formula, space group, system, functional, remark, rms displacement u_rms of atoms from their lattice sites [Å], "maximum principal strain relative to the perfect crystal at equal volume, in any cell, ±2 percentage points [%]"
cubic copper, "Fm3̄m, cubic", "random substitution of copper by rhodium, 12.0 per 100 lattice sites", DFT-PBEsol, -, 0.04, 0.2
hexagonal elemental ruthenium, "P6₃/mmc, hexagonal", "random substitution of ruthenium by bromine, 6.2 per 100 lattice sites", DFT-PBEsol, -, 0.10, 0.4
cubic cobalt monoaluminide, "Pm3̄m, cubic", "randomly distributed Al vacancies, 6.1 per 100 lattice sites, or 12% of the Al sites, begun with parallel moments", DFT-PBEsol, not fully relaxed, 0.08, 0.2
cubic aluminium, "Fm3̄m, cubic", "random substitution of aluminum by magnesium, 5.8 per 100 lattice sites", DFT-PBEsol, -, 0.03, 0.1